Formula & Symmetry & System & Functional & Remark & Result \\
\hline
RhSb & P2₁3, No. 198 & - & r2SCAN & - & computed energy band gap 0.00 eV \\
ZrMn₂Co₂Cu & Imm2, No. 44 & - & SevenNet-l3i5 (machine-learned potential) & not the ground state & volume per atom 13.0 Å^3/atom \\
TiReSSe₃ & P3m1, No. 156 & - & r²SCAN+rVV10 & - & electronic density of states near the Fermi level (within about 0.2 eV) 0.549 states/eV per atom; degree of spin polarisation around EF 64.20 %; highest spin magnetic moment among all atomic sites 0.691 μ_B \\
Be2CuAlTe4 & I-42m & at 3 GPa & HSE06 & - & volume per atom 23.8 Å^3/atom \\
ordered Cd₀.₂₅Zn₀.₇₅S₀.₇₅Te₀.₂₅ & P3m1, No. 156 & +0.75% uniaxial strain along [1-100] & HSE06 & - & volume per atom 23.6 Å^3/atom \\
ordered NaInTe₀.₅Se₁.₅ & C2, No. 5 & - & PBEsol & - & volume per atom 31.6 Å^3/atom \\
Cu2STe & R3m & - & PET-OMAD-S (machine-learned potential) & - & volume per atom 20.1 Å^3/atom \\
Li₆BiSb & P4/mmm, No. 123 & - & HSE06 & - & computed energy band gap 0.82 eV \\